rev-vdW-DF2 run on the reaction 2 CoCp(CO)2(g) + 9 AlH3(N(CH3)3)(g) → Co2Al9(s) + 2 CpH(g) + 9 N(CH3)3(g) + 4 CO(g) + 25/2 H2(g) (remark: this method missed its lab check, putting depositions too far uphill) finished: ΔE_elec of reaction = -0.01 eV, free energy of reaction, ΔG_r, at 200 °C and a partial pressure of 1 bar for each gas = -10.30 eV, free energy of reaction, ΔG_r, at 300 °C and a partial pressure of 1 bar for each gas = -12.30 eV, free energy of reaction, ΔG_r, at 400 °C and a partial pressure of 1 bar for each gas = -14.31 eV
rev-vdW-DF2 run on reaction Al(CH3)3(g) + RuO4(g) + 9/2 H2(g) → RuAl(s) + C2H6(g) + CH4(g) + 4 H2O(g) (remark: this method missed its lab check, putting depositions too far uphill) finished: ΔE_elec of reaction = -8.96 eV, free energy of reaction, ΔG_r, at 200 °C and a partial pressure of 1 bar for each gas = -7.79 eV, free energy of reaction, ΔG_r, at 300 °C and a partial pressure of 1 bar for each gas = -7.73 eV, free energy of reaction, ΔG_r, at 400 °C and a partial pressure of 1 bar for each gas = -7.65 eV
RPBE//rev-vdW-DF2 run on reaction Ru(chd)(CO)3(g) + 3 [Al(N(CH3)2)3]2(g) → RuAl6(s) + chd(g) + 9 HN(CH3)2(g) + 9 CH3NCH2(g) + 3 CO(g), chd: 1,3-cyclohexadiene (remark: this method missed its lab check, putting depositions too far uphill) finished: ΔE_elec of reaction = 13.62 eV, free energy of reaction, ΔG_r, at 200 °C and a partial pressure of 1 bar for each gas = -2.03 eV, free energy of reaction, ΔG_r, at 300 °C and a partial pressure of 1 bar for each gas = -5.03 eV, free energy of reaction, ΔG_r, at 400 °C and a partial pressure of 1 bar for each gas = -8.00 eV
RPBE//rev-vdW-DF2 run on reaction Co(acac)2(g) + 3 AlH(CH3)2(g) → CoAl(s) + 2 AlH2(CH3)(g) + 2 CH2CCHCCH(g) + 4 CO(g) + 17/2 H2(g), acac: acetylacetonate (remark: this method missed its lab check, putting depositions too far uphill) finished: ΔE_elec of reaction = 13.65 eV, free energy of reaction, ΔG_r, at 200 °C and a partial pressure of 1 bar for each gas = 3.42 eV, free energy of reaction, ΔG_r, at 300 °C and a partial pressure of 1 bar for each gas = 1.73 eV, free energy of reaction, ΔG_r, at 400 °C and a partial pressure of 1 bar for each gas = 0.03 eV
r²SCAN+rVV10//rev-vdW-DF2 run on the reaction 2 IrSi(s) + IrCp(CO)2(g) → Ir3Si(s) + SiO2(s) + 23/4 C(s) + 5/4 CH4(g) (remark: this method missed its lab check, putting depositions too far uphill) finished: ΔE_elec of reaction = -7.84 eV, free energy of reaction, ΔG_r, at 200 °C and a partial pressure of 1 bar for each gas = -7.29 eV, free energy of reaction, ΔG_r, at 300 °C and a partial pressure of 1 bar for each gas = -7.19 eV, free energy of reaction, ΔG_r, at 400 °C and a partial pressure of 1 bar for each gas = -7.07 eV
RPBE//rev-vdW-DF2 run on reaction RhH(PF3)4(g) + SiH2Cl2(g) → RhSi(s) + 4 PF3(g) + 1/2 H2(g) + 2 HCl(g) (remark: this method missed its lab check, putting depositions too far uphill) finished: ΔE_elec of reaction = 1.38 eV, free energy of reaction, ΔG_r, at 200 °C and a partial pressure of 1 bar for each gas = -2.01 eV, free energy of reaction, ΔG_r, at 300 °C and a partial pressure of 1 bar for each gas = -2.65 eV, free energy of reaction, ΔG_r, at 400 °C and a partial pressure of 1 bar for each gas = -3.28 eV
RPBE//rev-vdW-DF2 run on reaction Rh(acac)3(g) + 5 AlH(CH3)2(g) → RhAl(s) + 4 AlH2(CH3)(g) + 3 CH2CCHCCH(g) + 3 HCHO(g) + 3 CO(g) + 9 H2(g), acac: acetylacetonate (remark: this method missed its lab check, putting depositions too far uphill) finished: ΔE_elec of reaction = 19.54 eV, free energy of reaction, ΔG_r, at 200 °C and a partial pressure of 1 bar for each gas = 5.95 eV, free energy of reaction, ΔG_r, at 300 °C and a partial pressure of 1 bar for each gas = 3.69 eV, free energy of reaction, ΔG_r, at 400 °C and a partial pressure of 1 bar for each gas = 1.43 eV
optB88-vdW//rev-vdW-DF2 run on reaction 25 NiSi(s) + Ni(acac)2(g) → 13 Ni2Si(s) + 2 SiO2(s) + 10 SiC(s) + 7 H2(g), acac: acetylacetonate (remark: this method missed its lab check, putting depositions too far uphill) finished: ΔE_elec of reaction = -11.49 eV, free energy of reaction, ΔG_r, at 200 °C and a partial pressure of 1 bar for each gas = -15.49 eV, free energy of reaction, ΔG_r, at 300 °C and a partial pressure of 1 bar for each gas = -16.03 eV, free energy of reaction, ΔG_r, at 400 °C and a partial pressure of 1 bar for each gas = -16.55 eV
r²SCAN+rVV10//rev-vdW-DF2 run on the reaction Ni(iPr-dad)2(g) + Al(CH3CH(CH2)CH3)3(g) → NiAl(s) + 8 CH3CCH(g) + 4 HCN(g) + 23/2 H2(g), iPr-dad: 1,4-diisopropyl-1,4-diazabutadiene (remark: this method missed its lab check, putting depositions too far uphill) finished: ΔE_elec of reaction = 28.83 eV, free energy of reaction, ΔG_r, at 200 °C and a partial pressure of 1 bar for each gas = 9.89 eV, free energy of reaction, ΔG_r, at 300 °C and a partial pressure of 1 bar for each gas = 6.66 eV, free energy of reaction, ΔG_r, at 400 °C and a partial pressure of 1 bar for each gas = 3.41 eV
r²SCAN+rVV10//rev-vdW-DF2 run on reaction Ir(EtCp)(cod)(g) + AlH(CH3)2(g) → IrAl(s) + 17/7 cyclo[C(CCH2)CHCHCHCH](g) + 47/7 H2(g), cod: 1,5-cyclooctadiene (remark: this method missed its lab check, putting depositions too far uphill) finished: ΔE_elec of reaction = 6.44 eV, free energy of reaction, ΔG_r, at 200 °C and a partial pressure of 1 bar for each gas = 0.53 eV, free energy of reaction, ΔG_r, at 300 °C and a partial pressure of 1 bar for each gas = -0.43 eV, free energy of reaction, ΔG_r, at 400 °C and a partial pressure of 1 bar for each gas = -1.40 eV
RPBE//rev-vdW-DF2 run on process RhH(PF3)4(gas) + 9/2 O3(gas) → Rh(solid) + 4 POF3(gas) + 9/2 O2(gas) + 1/2 H2O(gas) (remark: this method missed its lab check, putting depositions too far uphill) finished: ΔE_elec of reaction = -16.58 eV, free energy of reaction, ΔG_r, at 200 °C and a partial pressure of 1 bar for each gas = -18.71 eV, free energy of reaction, ΔG_r, at 300 °C and a partial pressure of 1 bar for each gas = -19.17 eV, free energy of reaction, ΔG_r, at 400 °C and a partial pressure of 1 bar for each gas = -19.61 eV
RPBE//rev-vdW-DF2 run on reaction 3 IrCp(CO)2(g) + 5 SiH3N(CH3)2(g) → Ir3Si5(s) + 4 CpH(g) + 5 HCN(g) + 6 CO(g) + 31/2 H2(g) (remark: this method missed its lab check, putting depositions too far uphill) finished: ΔE_elec of reaction = 10.74 eV, free energy of reaction, ΔG_r, at 200 °C and a partial pressure of 1 bar for each gas = -5.72 eV, free energy of reaction, ΔG_r, at 300 °C and a partial pressure of 1 bar for each gas = -8.57 eV, free energy of reaction, ΔG_r, at 400 °C and a partial pressure of 1 bar for each gas = -11.42 eV
RPBE//rev-vdW-DF2 run on the reaction Al(CH3CH(CH2)CH3)3(g) + Ti(C6H6)2(g) → TiAl(s) + 21/8 CH3C(CH2)CH3(g) + 9/2 CH3CCH(g) (remark: this method missed its lab check, putting depositions too far uphill) finished: ΔE_elec of reaction = 7.11 eV, free energy of reaction, ΔG_r, at 200 °C and a partial pressure of 1 bar for each gas = 2.16 eV, free energy of reaction, ΔG_r, at 300 °C and a partial pressure of 1 bar for each gas = 1.22 eV, free energy of reaction, ΔG_r, at 400 °C and a partial pressure of 1 bar for each gas = 0.29 eV
optB88-vdW//rev-vdW-DF2 run on reaction 1/2 [RuCl4]2(g) + 2 [AlH(CH3)2]2(g) → Ru(s) + 4 Al(CH3)2Cl(g) + 2 H2(g) (remark: this method missed its lab check, putting depositions too far uphill) finished: ΔE_elec of reaction = -4.68 eV, free energy of reaction, ΔG_r, at 200 °C and a partial pressure of 1 bar for each gas = -7.36 eV, free energy of reaction, ΔG_r, at 300 °C and a partial pressure of 1 bar for each gas = -7.88 eV, free energy of reaction, ΔG_r, at 400 °C and a partial pressure of 1 bar for each gas = -8.40 eV
rev-vdW-DF2 run on overall reaction MoCl4(g) + 4 HI(g) → Mo(s) + 2 I2(g) + 4 HCl(g) (remark: this method missed its lab check, putting depositions too far uphill) finished: ΔE_elec of reaction = 0.50 eV, free energy of reaction, ΔG_r, at 200 °C and a partial pressure of 1 bar for each gas = 0.17 eV, free energy of reaction, ΔG_r, at 300 °C and a partial pressure of 1 bar for each gas = 0.09 eV, free energy of reaction, ΔG_r, at 400 °C and a partial pressure of 1 bar for each gas = 0.00 eV
RPBE//rev-vdW-DF2 run on reaction IrCl(CO)3(g) + 1/2 [AlI3]2(g) → Ir(s) + AlClI2(g) + 3 CO(g) + 1/2 I2(g) (remark: this method missed its lab check, putting depositions too far uphill) finished: ΔE_elec of reaction = 2.33 eV, free energy of reaction, ΔG_r, at 200 °C and a partial pressure of 1 bar for each gas = 0.11 eV, free energy of reaction, ΔG_r, at 300 °C and a partial pressure of 1 bar for each gas = -0.31 eV, free energy of reaction, ΔG_r, at 400 °C and a partial pressure of 1 bar for each gas = -0.72 eV